Computed values

With vdW-DF-cx, we obtain for Cu6 Ir1 Ni1 in P4/mmm a DOS within ~0.2 eV of EF of 0.730 states/eV per atom.